- SiC (F-43m), Ta on Si's site at the Si core of the 90° Shockley partial, Burgers vector 1/6⟨112⟩, line along ⟨110⟩, glide plane (111), core structure: glide set, with the double-period reconstruction, one defect per 12.3 Å of line: r²SCAN shortest interatomic distance to Ta at the core in charge state +1 2.02 Å, Löwdin atomic charge of Ta at the dislocation core (defect charge state +1) 1.27 e, distance of the lowest-energy site from the dislocation core centre, charge state +1 1.9 Å, excess Voronoi volume of its most stable site in the clean dislocation core, for charge state +1 9.2 %